Computed values

crystal	space group	method	bulk modulus [GPa]
PdAuSn2	P-3m1	DFT (r2SCAN)	103